Simulation summary

At the r2SCAN+rVV10 level, P63/mmc Hf(0001) on F-43m InAs(111)A (remark: this method failed a lab check: work of separation) shows a work of separation per unit area of 2.73 J m-2.
According to r2SCAN+rVV10, gold(111) on a niobium arsenide (001) substrate (remark: the work of separation and contact potential missed their lab checks) has a work of separation per unit area of 1.64 J m-2 and a contact potential across the interface of 0.86 eV.
According to r2SCAN+rVV10, Pm-3m NbIr3(111) on P3221 SiO2(10-10) (remark: this method failed a lab check: work of separation) has a work of separation per unit area of 2.42 J m-2.
At the r2SCAN+rVV10 level, PdCu3(100) on a zinc gallate (100) substrate (remark: this method failed a lab check: work of separation) shows a work of separation per unit area of 1.47 J m-2.